| Compound | Case | Method | Remark | Result |
|---|---|---|---|---|
| amorphous In-Ga oxide (In:Ga = 3:1) | Ga atom (bonded to 5 O; 2.40 Å from the defect) at an O vacancy holding two H (charge +2; as one H on metal and a hydroxyl; the missing O was bonded to 3 In and 1 Ga; nearest metals Ga at 2.0 Å, In at 2.1 Å, In at 2.2 Å, In at 2.4 Å and In at 3.6 Å) | r²SCAN | not checked against measurements; a learned potential made the glass; without the cell's charged background, about 0.2 eV higher per unit of positive charge; with the core hole its sign may differ | initial-state Ga 1s binding-energy shift (relative to its element's mean in the defect-free film) -0.01 eV; initial-state Ga 1s binding-energy shift (relative to the same atom without the defect) 0.08 eV |
| intermediate in the gas-phase ligand-exchange reaction AlH(C2H5)2 + BH3 → AlH2(C2H5) + BH2CH2CH3 | spin singlet, original and newly formed bonds coexisting | ωB97X-D3(BJ) | - | Al-C distance (bond that the reaction breaks) 2.20 Å; Al-C Mayer bond order (bond that the reaction breaks) 0.39; B-H distance (bond that the reaction breaks) 1.29 Å; B-H Mayer bond order (bond that the reaction breaks) 0.54; Al-H distance (bond that the reaction forms) 1.75 Å; Al-H Mayer bond order (bond that the reaction forms) 0.41 |